lithium aluminum diselenide [I-42d] | r2SCAN meta-GGA | ε∞ (r2SCAN) 4.55
rubidium hexafluoroplumbate(IV) [Fm-3m] | r2SCAN meta-GGA | ε∞ (r2SCAN) 2.15
B1 potassium hydride | r2SCAN meta-GGA | ε∞ (r2SCAN) 2.59
H6O2NaAl3F12 [R-3m] | r2SCAN meta-GGA | ε∞ (r2SCAN) 1.81
LiAl(PO4)(OH) [P-1] | r2SCAN meta-GGA | ε∞ (r2SCAN) 2.64
zinc tin sulfide (Zn2SnS4) [I-42m] | r2SCAN meta-GGA | ε∞ (r2SCAN) 5.76
NaSiBO4 [P63] | r2SCAN meta-GGA | ε∞ (r2SCAN) 2.52
potassium magnesium hydride (K2MgH4) [I4/mmm] | r2SCAN meta-GGA | ε∞ (r2SCAN) 2.96